{"formula": "PdF2", "sg": "P21/c", "xc": "r²SCAN+rVV10 and r²SCAN", "dimensionless Fröhlich coupling strength for electrons": 0.579, "electron polaron stabilization energy [meV]": 36, "electron effective mass including polaronic renormalisation [m_e]": 2.0, "mean polar LO phonon energy [meV]": 63}
{"formula": "YB6", "sg": "Pm-3m", "xc": "r²SCAN", "cell volume per atom [Å3/atom]": 10}
{"formula": "Pd₃TlH", "sg": "Pm3̄m", "case": "electrons", "xc": "HSE06 + spin-orbit coupling", "Seebeck coefficient at 600 K and a carrier concentration of 1e+18 cm⁻³ [uV/K]": 15, "Seebeck coefficient at 600 K and a carrier concentration of 1e+19 cm⁻³ [uV/K]": 15, "Seebeck coefficient at 600 K and a carrier concentration of 1e+20 cm⁻³ [uV/K]": 15, "Seebeck coefficient at 600 K and a carrier concentration of 1e+21 cm⁻³ [uV/K]": 10}
{"formula": "BaAg₂SnSe₄", "sg": "I222", "xc": "HSE06 + spin-orbit coupling", "undoped Seebeck coefficient at 600 K in the density-of-states scattering model [uV/K]": -264, "undoped Seebeck coefficient at 900 K in the density-of-states scattering model [uV/K]": -109}
{"formula": "ZnAl₂Te₃Se", "sg": "P1", "xc": "r²SCAN and r²SCAN+rVV10", "remark": "signs depend on the cell's orientation", "Pockels tensor component r21 [pm/V]": -0.17, "Pockels tensor component r31 [pm/V]": -0.15, "Pockels tensor component r62 [pm/V]": -0.12, "Pockels tensor component r61 [pm/V]": 0.08, "Pockels tensor component r12 [pm/V]": 0.06, "Pockels tensor component r53 [pm/V]": -0.05}
{"formula": "Ca₆Mg₂O", "sg": "Fm3̄m", "xc": "r²SCAN", "bulk resistivity at room temperature [micro-ohm cm]": 35}
{"formula": "Sn3As4", "sg": "P-43m", "case": "at 600 K", "xc": "r²SCAN+rVV10", "third- to second-order force ratio F_3/F_2 in percent at classical thermal displacements": 25, "four-phonon percentage of the total scattering rate of heat-carrying phonons": 16, "percentage of κ_lat carried by phonon coherences": 2}
{"formula": "RbCr₃S₅", "sg": "C2/m", "xc": "r²SCAN", "Cr–S nearest-neighbor distance [Å]": 2.35, "Rb–S nearest-neighbor distance [Å]": 3.28}